Simulation summary

Ga2In4PAs5 (Pm) by DFT (LDA) (remark: doubtful: it includes the strain energy of another functional's geometry) -> E_f -0.23 eV/atom
Sn4CuTi(101) (P4/mcc), 4.2 Å film by DFT-HSE06 -> average DOS within approximately ±0.2 eV of the Fermi level 0.385 states/eV per atom
ilmenite TiNiO3 (R-3), Ba on the Ti site (BaTi), 1 in 8 by RS-DDH (remark: not the ground state) -> calculated ε(lowest unoccupied) − ε(highest occupied) 1.098 eV, total spin moment per cell 14 μ_B, largest atomic spin magnetic moment 1.696 μ_B
Al3Rh (P6_3/mmc) by DFT-PBEsol -> average DOS within approximately ±0.2 eV of the Fermi level 0.211 states/eV per atom, GH 56.21 GPa, isotropic Young's modulus in the Voigt–Reuss–Hill (VRH) scheme 149.2 GPa, elastic tensor component C11 234.4 GPa, elastic tensor component C12 163.2 GPa, elastic tensor component C13 48.14 GPa
Pt2PdIn4, (10-11) film, about 7 Å thick (on the ordered crystal's own axes), with Ga for the outermost In by DFT-PBEsol -> average DOS within approximately ±0.2 eV of the Fermi level 0.375 states/eV per atom
Ru7Ta6(10-11) (R-3m), 4.4 Å film by DFT-r2SCAN -> workfunction 4.16 eV
ordered Mg0.5Zn0.5S (P-4m2), Cu on the Mg site (CuMg), 1 in 8 by DFT-PBEsol -> total spin moment per cell 0.973 μ_B, largest atomic spin magnetic moment 0.320 μ_B
Pt2Cu2Ag3 (Fmmm) by DFT-r2SCAN -> cell length a 4.026 angstrom, b 4.027 angstrom, c-axis length 25.90 angstrom, ρ 13.30 g/cm^3, avg. NN distance rNN 2.666 angstrom, mean separation ⟨d⟩ between copper and its 8 closest neighbors 2.531 angstrom
CuAg2Mg (Fmmm) by vdW-DF -> average DOS within approximately ±0.4 eV of the Fermi level 0.279 states/eV per atom
RuLuNaH6 (F-43m), Hf on the Lu site (HfLu), 1 in 4 by DFT-HSE06 -> calculated maximum bandgap in the neighbourhood of the Fermi energy 3.657 eV, calculated ε(lowest unoccupied) − ε(highest occupied) 0.000 eV
HgCd2O3(10-10) (R-3m), 4.9 Å film by DFT-r2SCAN -> avg. NN distance rNN 2.047 angstrom, film thickness measured between the outermost atomic centers 6.405 angstrom, smallest interatomic separation 1.911 angstrom
Ag7CuRh6 (Amm2) by DFT-r2SCAN -> ρ 11.09 g/cm^3, avg. NN distance rNN 2.688 angstrom, cell length a 3.889 angstrom, b 3.889 angstrom, c-axis length 28.43 angstrom, mean separation ⟨d⟩ between copper and its 12 closest neighbors 2.776 angstrom
YC (C2/m) by DFT-PBEsol -> average DOS within approximately ±0.2 eV of the Fermi level 0.573 states/eV per atom
Ir7Nb (Fm-3m), neutral Ir monovacancy (VIr) (next to 10 Ir and 2 Nb), 32-atom cell by LDA+SOC -> average DOS within approximately ±0.4 eV of the Fermi level 0.831 states/eV per atom
Al2Ga4P3Sb3 (P3m1), Si on the Ga site (SiGa) (site 2 of 4), 1 in 12 by DFT-HSE06 (remark: doubtful) -> energy of substitution 1.37 eV
W, substitutional Sb (SbW), 1 in 32 by DFT-PBEsol -> average DOS within approximately ±0.4 eV of the Fermi level 0.500 states/eV per atom
Fe3RuTi4(110) (P4/mmm), 10.4 Å film by r2SCAN+rVV10 -> average DOS within approximately ±0.2 eV of the Fermi level 0.653 states/eV per atom
HgCN2 (P2_1/c), Zn on the Hg site (ZnHg), 25% Zn by HLE17 -> calculated maximum bandgap in the neighbourhood of the Fermi energy 2.144 eV, calculated ε(lowest unoccupied) − ε(highest occupied) 2.144 eV
LaGe5 (Immm), Al substituting for Ge (10-fold site), 1 in 20 by r2SCAN+SOC -> average DOS within approximately ±0.4 eV of the Fermi level 0.391 states/eV per atom
LiCsSeO4(110) (F-43m), 14.4 Å film by DFT-PBEsol -> E_surf 0.27 J/m²
Ta3Sr2NaO9 (P-3m1), neutral O monovacancy (VO) (5-fold site), 30-atom cell, from the pure elements by BLYP (remark: doubtful: it includes the strain energy of another functional's geometry) -> defect formation enthalpy ΔHf 6.35 eV
D019 MoCo3 (P63/mmc), Ir substituting for Mo, 1 in 6 by DFT (LDA) -> average DOS within approximately ±0.4 eV of the Fermi level 1.193 states/eV per atom, electron spin polarization in an energy window around EF 1.30 %, total spin moment per cell 6.213 μ_B, largest atomic spin magnetic moment 0.416 μ_B
Hg2CdTe3 (Pmm2), neutral native Hg interstitial (Hg_i), 24-atom cell, from the pure elements by DFT-HSE06 (remark: doubtful: it includes the strain energy of another functional's geometry) -> defect formation enthalpy ΔHf 1.56 eV
YAsTe (Pnma) by MS-B86bl -> calculated ε(lowest unoccupied) − ε(highest occupied) 0.000 eV
CrGe, slab model of the (10-10) surface, about 12 Å thick, with Ga for the outermost Ge by DFT-r2SCAN -> workfunction 4.55 eV
ZnMg11Ba (P-1), neutral Zn-on-Mg antisite (ZnMg) (next to 8 Mg and 2 Zn), 26-atom cell by DFT-HSE06 -> average DOS within approximately ±0.4 eV of the Fermi level 0.389 states/eV per atom
Hg2CdS3(100) (Imm2), 12.4 Å film by vdW-DF3-opt2 (remark: doubtful: it includes the strain energy of another functional's geometry) -> E_surf 0.39 J/m²
Mo4Nb(100) (I4/m), 3.5 Å film by DFT-r2SCAN -> calculated E_gap 0.00 eV
HfK2TeO6 (Fm-3m), Nb on the Hf site (NbHf), 1 in 4 by PET-MAD-S 1.6 (machine-learned potential) -> energy of substitution 2.27 eV
TaScN2 (P6_3/mmc) by DFT-PBEsol -> E_f -1.87 eV/atom
PdLa2As2 (P6_3/mmc), Pt on the Pd site (PtPd), 1 in 6 by r2SCAN+rVV10 -> average DOS within approximately ±0.4 eV of the Fermi level 0.216 states/eV per atom
In2GaAs3 (P21), neutral Ga-on-In antisite (site 1 of 2), 24-atom cell by HISS -> calculated maximum bandgap in the neighbourhood of the Fermi energy 0.796 eV, calculated ε(lowest unoccupied) − ε(highest occupied) 0.796 eV